Simulation summary

Formula	Symmetry	System	Method	Remark	Result
Si(111) slab with F surface coverage of 11.7 atoms per square nanometre, built from the bare (2×2) surface with adatoms and rest atoms	-	removal of one surface atom as SiF2(g), 1.53 nm^2 surface supercell	RPBE//r²SCAN+rVV10	not checked against measurements; a rebuilt layer, which a real surface needn't reach; an upper bound	removal energy (at the easiest site found, with any ligands taken from the surface) 1.49 eV
(0001) surface of β-Si₃N₄ bearing 6.0 NH₂ and 6.0 NH per square nanometer	-	band of the bend of CH bonded to two C and Ru (mixed with the C-C stretch of CH bonded to two C and Ru; the 3rd highest in wavenumber of 4 such; 3 modes per cell) at the reacting site after the step N-H* + Ru(EtCp)(dmpd) → N-Ru(EtCp)* + Hdmpd (dmpd = 2,4-dimethylpentadienyl), supercell cross-section 1.5 nm²	r²SCAN+rVV10	such values missed their lab check in r2SCAN+rVV10; the product may have lower forms	harmonic wavenumber (intensity-weighted mean) 1024 cm-1
Si/Rh(111) (single adatom)	-	-	DFT-PBEsol	-	distance to the nearest Rh atom (at its lowest site) 2.29 Å; height above the clean surface's outermost atom (at its lowest site) 1.67 Å; Bader charge (at its lowest site) 0.87 e; magnitude of its Hirshfeld spin moment (at its lowest site) 0.00 μB; energy in the hcp hollow less that in the fcc hollow -0.104 eV
Al₇BN₈	Cm	As at the N position, ordered alloy, Wyckoff position 2a, neighbors: 1 B + 3 Al, mean distance 1.83 Å	DFT-HSE06	the host's gap may be too narrow	transition level above valence band (+2/0) 1.38 eV; transition level below conduction band (+2/0) 3.66 eV
amorphous indium gallium oxide with an atomic In:Ga ratio of 1:5	-	Ga atom (with a share of the trapped electrons; neighbours O at 1.88, 1.97 and 2.03 Å; nearest metal Ga at 2.52 Å; 1.51 Å from the defect) at an O vacancy with one H 2.2 Å away (charge -1; as H on metal; the missing O was bonded to 3 Ga; the metals nearest to the vacant site are Ga at 1.5 Å, Ga at 1.6 Å, Ga at 2.2 Å, In at 3.2 Å and Ga at 3.4 Å)	DFT-r2SCAN	a learned potential made the glass; metals trap two of the electrons, and in HSE06 such forms are almost never as stable as charge +1	gain of s electrons in the atom's sphere (relative to the same atom without the defect) 0.14
hydroxylated monoclinic HfO₂ (001) with a bridging OH density of 7.6 nm⁻²	-	reaction O-H* + O-SiH(NMe2)2* → (O)2SiH(NMe2)* + HNMe2 (later ligand exchange; following O-H* + SiH(NMe2)3 → O-SiH(NMe2)2* + HNMe2; the grafted Si is bonded to one O of the surface), slab area 1.06 nm² per cell	HSE06-D3(BJ)//r²SCAN+rVV10	not checked against measurements; the by-product is still bonded	reaction energy (to the adsorbed products, before desorption) 0.21 eV; desorption energy of the gaseous product 0.79 eV
C	Fd3̄m	substitutional Os impurity, charge +1, spin 1/2, about D2d symmetry, nucleus: C with 4 C at 1.52 to 1.56 Å, 2.58 Å from the atom with the most spin, mean of 4 alike	PBEsol on HSE06 geometries	not a gapped ground state in this method	isotropic ¹³C hyperfine coupling a 27.0 MHz; axial ¹³C hyperfine coupling b (A∥ = a + 2b) 3.02 MHz; net spin on the atom (in its Voronoi cell) 0.024 electrons
gas-phase ion-pair formation e⁻ + SnF(hmds) → SnF⁻ + hmds⁺ (rearranged) + e⁻	-	hmds: bis(trimethylsilyl)amido	ωB97M-V//ωB97X-D3(BJ)	not checked against measurements	thermochemical threshold energy at 0 K 8.08 eV